crystal  space group  functional  result
monoclinic Mg3VO4  #13  r2SCAN+U  calculated gap's slope with the logarithm of the volume -6.83 eV; gap's slope with pressure 39.9 meV per GPa; calculated least direct gap's slope with the logarithm of the volume -6.83 eV; growth of the moments for 1% more volume 0.19 %
orthorhombic AlPO4  #74  r2SCAN  calculated gap's slope with the logarithm of the volume -13.50 eV; gap's slope with pressure 78.1 meV per GPa; calculated least direct gap's slope with the logarithm of the volume -13.50 eV